{"formula": "tetragonal Na2CaMgAs2", "sg": "P-4m2", "xc": "PET-OMat-S (machine-learned potential)", "c44 [GPa]": 3.79, "Voigt-Reuss-Hill Poisson ratio ν_VRH": 0.337, "longitudinal wave velocity of the polycrystalline aggregate [km s⁻¹]": 3.851, "transverse wave speed c_T in a polycrystalline solid [km s⁻¹]": 1.911, "Debye temperature from elastic constants [K]": 213.8}
{"formula": "tetragonal TiW2Pt2Al3", "sg": "P4mm", "xc": "MACE-MPA-0 (machine-learned potential)", "c44 [GPa]": 70.62, "Voigt-Reuss-Hill Poisson ratio ν_VRH": 0.415}
{"formula": "trigonal TiNb2MoN4", "sg": "P3m1", "xc": "PET-OMat-S (machine-learned potential)", "c44 [GPa]": 202.0, "Voigt-Reuss-Hill Poisson ratio ν_VRH": 0.230, "longitudinal wave velocity of the polycrystalline aggregate [km s⁻¹]": 8.624, "transverse wave speed c_T in a polycrystalline solid [km s⁻¹]": 5.109, "Debye temperature from elastic constants [K]": 769.0}
{"formula": "tetragonal Mg2GaSn", "sg": "I4/mmm", "xc": "PET-MAD-S 1.6 (machine-learned potential)", "c44 [GPa]": 9.89, "Voigt-Reuss-Hill Poisson ratio ν_VRH": 0.349, "longitudinal wave velocity of the polycrystalline aggregate [km s⁻¹]": 3.820, "transverse wave speed c_T in a polycrystalline solid [km s⁻¹]": 1.838, "Debye temperature from elastic constants [K]": 223.8}
{"formula": "tetragonal BaPdGeSi2", "sg": "I4mm", "xc": "SevenNet-l3i5 (machine-learned potential)", "c44 [GPa]": 23.77, "Voigt-Reuss-Hill Poisson ratio ν_VRH": 0.354, "longitudinal wave velocity of the polycrystalline aggregate [km s⁻¹]": 4.132, "transverse wave speed c_T in a polycrystalline solid [km s⁻¹]": 1.966, "Debye temperature from elastic constants [K]": 238.1}
{"formula": "LaPdSn", "sg": "P-6m2", "xc": "MACE-MPA-0 (machine-learned potential)", "c44 [GPa]": 32.87, "Voigt-Reuss-Hill Poisson ratio ν_VRH": 0.331, "longitudinal wave velocity of the polycrystalline aggregate [km s⁻¹]": 3.560, "transverse wave speed c_T in a polycrystalline solid [km s⁻¹]": 1.791, "Debye temperature from elastic constants [K]": 203.3}
{"formula": "tetragonal IrRh2Al3", "sg": "P4/mmm", "xc": "PET-OMAD-S (machine-learned potential)", "c44 [GPa]": 118.5, "Voigt-Reuss-Hill Poisson ratio ν_VRH": 0.280, "longitudinal wave velocity of the polycrystalline aggregate [km s⁻¹]": 5.828, "transverse wave speed c_T in a polycrystalline solid [km s⁻¹]": 3.224, "Debye temperature from elastic constants [K]": 452.7}
{"formula": "tetragonal Sr2GaO4", "sg": "I4/mmm", "xc": "HSE06", "c44 [GPa]": 9.91, "Voigt-Reuss-Hill Poisson ratio ν_VRH": 0.383, "longitudinal wave velocity of the polycrystalline aggregate [km s⁻¹]": 5.373, "transverse wave speed c_T in a polycrystalline solid [km s⁻¹]": 2.341, "Debye temperature from elastic constants [K]": 329.4}
{"formula": "TiNbAu", "sg": "P-3m1", "xc": "PET-OMAD-S (machine-learned potential)", "c44 [GPa]": 48.48, "Voigt-Reuss-Hill Poisson ratio ν_VRH": 0.385, "longitudinal wave velocity of the polycrystalline aggregate [km s⁻¹]": 4.271, "transverse wave speed c_T in a polycrystalline solid [km s⁻¹]": 1.850, "Debye temperature from elastic constants [K]": 244.3}
{"formula": "tetragonal Co2AuSi2", "sg": "P4/mbm", "xc": "MACE-MPA-0 (machine-learned potential)", "c44 [GPa]": 20.20, "Voigt-Reuss-Hill Poisson ratio ν_VRH": 0.439, "longitudinal wave velocity of the polycrystalline aggregate [km s⁻¹]": 4.794, "transverse wave speed c_T in a polycrystalline solid [km s⁻¹]": 1.581, "Debye temperature from elastic constants [K]": 231.6}
{"formula": "In3Al3NP5", "sg": "P3m1", "xc": "PET-OMat-S (machine-learned potential)", "c44 [GPa]": 34.20, "Voigt-Reuss-Hill Poisson ratio ν_VRH": 0.280, "calculated Vickers hardness (empirical relation) [GPa]": 5.895, "longitudinal wave velocity of the polycrystalline aggregate [km s⁻¹]": 5.824, "transverse wave speed c_T in a polycrystalline solid [km s⁻¹]": 3.217, "Debye temperature from elastic constants [K]": 382.0}
{"formula": "tetragonal MgTi2Cr", "sg": "P4/mmm", "xc": "SevenNet-0 (machine-learned potential)", "c44 [GPa]": 39.00, "Voigt-Reuss-Hill Poisson ratio ν_VRH": 0.340, "longitudinal wave velocity of the polycrystalline aggregate [km s⁻¹]": 6.385, "transverse wave speed c_T in a polycrystalline solid [km s⁻¹]": 3.146, "Debye temperature from elastic constants [K]": 408.6}
{"formula": "rhombohedral Na2Li2SrP2", "sg": "R-3m", "xc": "PET-MAD-S 1.6 (machine-learned potential)", "c44 [GPa]": 27.98, "Voigt-Reuss-Hill Poisson ratio ν_VRH": 0.169, "longitudinal wave velocity of the polycrystalline aggregate [km s⁻¹]": 5.711, "transverse wave speed c_T in a polycrystalline solid [km s⁻¹]": 3.604, "Debye temperature from elastic constants [K]": 428.6}
{"formula": "tetragonal Cu6TaVTe8", "sg": "P-4m2", "xc": "PET-OMat-S (machine-learned potential)", "c44 [GPa]": 17.46, "Voigt-Reuss-Hill Poisson ratio ν_VRH": 0.246, "longitudinal wave velocity of the polycrystalline aggregate [km s⁻¹]": 2.904, "transverse wave speed c_T in a polycrystalline solid [km s⁻¹]": 1.685, "Debye temperature from elastic constants [K]": 186.7}
{"formula": "rhombohedral InGa4P2As3", "sg": "R3m", "xc": "PET-OMat-S (machine-learned potential)", "c44 [GPa]": 32.95, "Voigt-Reuss-Hill Poisson ratio ν_VRH": 0.250, "calculated Vickers hardness (empirical relation) [GPa]": 5.598, "longitudinal wave velocity of the polycrystalline aggregate [km s⁻¹]": 4.836, "transverse wave speed c_T in a polycrystalline solid [km s⁻¹]": 2.791, "Debye temperature from elastic constants [K]": 321.0}
{"formula": "rhombohedral In2Ga2SbAs3", "sg": "R3m", "xc": "PET-OMat-S (machine-learned potential)", "c44 [GPa]": 23.96, "Voigt-Reuss-Hill Poisson ratio ν_VRH": 0.268, "calculated Vickers hardness (empirical relation) [GPa]": 4.084, "longitudinal wave velocity of the polycrystalline aggregate [km s⁻¹]": 4.034, "transverse wave speed c_T in a polycrystalline solid [km s⁻¹]": 2.269, "Debye temperature from elastic constants [K]": 246.7}